Simulation summary

r2SCAN+D3(BJ) gives InTe (indium monotelluride) in #160 (-3% biaxial strain in the (0001) plane) a strain normal to the (0001) plane of 2.196 %.

r²SCAN predicts that AlGaAsSb in #156 (-2.4% biaxial strain in the (0001) plane) has a strain normal to the (0001) plane of 1.000 %.

HSE06 gives BiTa2K3O9 in #164 (+2.25% biaxial strain in the (0001) plane) a strain normal to the (0001) plane of -1.612 %.

PBEsol predicts that AlGa7N5As3 in #156 (-1.5% biaxial strain in the (0001) plane) has a strain normal to the (0001) plane of 0.832 %.

r2SCAN+D3(BJ) predicts that Sn3S5Se in P31m (+0.75% biaxial strain in the (0001) plane) has a strain normal to the (0001) plane of -0.614 %.

r²SCAN predicts that Mg2SeTe in #156 (-0.5% biaxial strain in the (0001) plane) has a strain normal to the (0001) plane of 0.425 %.

r²SCAN predicts that Zn3Be3S5Se in #156 (+1% biaxial strain in the (0001) plane) has a strain normal to the (0001) plane of -0.475 %.

PBEsol gives EuOH in #166 (-1.5% biaxial strain in the (0001) plane) a strain normal to the (0001) plane of 1.053 %.

r²SCAN predicts that SrTiF6 (strontium hexafluorotitanate) in #166 (-0.75% biaxial strain in the (0001) plane) has a strain normal to the (0001) plane of 0.406 %.

r2SCAN+D3(BJ) gives PtHf3Se8 in #164 (+0.8% biaxial strain in the (0001) plane) a strain normal to the (0001) plane of -0.515 %.

r²SCAN gives CrAu2O2 in #164 (-1% biaxial strain in the (0001) plane) a strain normal to the (0001) plane of 0.699 %.

r²SCAN predicts that Sn3Pb3Si2 in P3m1 (+0.5% biaxial strain in the (0001) plane) has a strain normal to the (0001) plane of -0.307 %.

r²SCAN predicts that NiPdO2 in #166 (-1% biaxial strain in the (0001) plane) has a strain normal to the (0001) plane of 0.538 %.

r²SCAN gives MoV5 in #164 (-1.2% biaxial strain in the (0001) plane) a strain normal to the (0001) plane of 1.948 %.

r²SCAN gives Ti2Pt2GeSi in R3m (-3% biaxial strain in the (0001) plane) a strain normal to the (0001) plane of 2.437 %.

HSE06 gives SiGe in P-3m1 (+1.5% biaxial strain in the (0001) plane) a strain normal to the (0001) plane of -0.393 %.

r²SCAN predicts that GeSi3 in R3m (+0.8% biaxial strain in the (0001) plane) has a strain normal to the (0001) plane of -0.300 %.

PBEsol gives CsNdS2 in P63/mmc (+3% biaxial strain in the (0001) plane) a strain normal to the (0001) plane of -2.006 %.

r²SCAN predicts that GaInZn4O7 in #194 (+1.2% biaxial strain in the (0001) plane) has a strain normal to the (0001) plane of -1.044 %.

r2SCAN+D3(BJ) predicts that InS (indium monosulfide) in #166 (-3% biaxial strain in the (0001) plane) has a strain normal to the (0001) plane of 2.059 %.

r²SCAN predicts that Ga6N2P3As in #156 (+1% biaxial strain in the (0001) plane) has a strain normal to the (0001) plane of -0.411 %.

r2SCAN+D3(BJ) gives MoNbSe3Te in #156 (-2% biaxial strain in the (0001) plane) a strain normal to the (0001) plane of 0.918 %.

r²SCAN gives Ba3B2Ti3O12 in #189 (+1.6% biaxial strain in the (0001) plane) a strain normal to the (0001) plane of -1.242 %.

r²SCAN predicts that In2AlN3 in P-3m1 (+1.6% biaxial strain in the (0001) plane) has a strain normal to the (0001) plane of -0.676 %.

r²SCAN predicts that Ga2FeSi in #194 (-2.4% biaxial strain in the (0001) plane) has a strain normal to the (0001) plane of 1.391 %.

r²SCAN predicts that AlKSbH in #160 (+2% biaxial strain in the (0001) plane) has a strain normal to the (0001) plane of -0.793 %.

HSE06 gives AgCuGa2O4 in P-6m2 (-3.6% biaxial strain in the (0001) plane) a strain normal to the (0001) plane of 1.330 %.

HSE06 predicts that NbSc2LiO6 in #146 (+3% biaxial strain in the (0001) plane) has a strain normal to the (0001) plane of -1.655 %.

r²SCAN predicts that YAlO3 (yttrium orthoaluminate) in #156 (-2% biaxial strain in the (0001) plane) has a strain normal to the (0001) plane of 2.700 %.

r²SCAN predicts that Lu2MgGeO6 in #146 (+2.4% biaxial strain in the (0001) plane) has a strain normal to the (0001) plane of -1.940 %.

r²SCAN gives Y2Ni2Te in P-6m2 (-2% biaxial strain in the (0001) plane) a strain normal to the (0001) plane of 1.637 %.

r²SCAN gives NiAs-type CuSn (+1% biaxial strain in the (0001) plane) a strain normal to the (0001) plane of -0.637 %.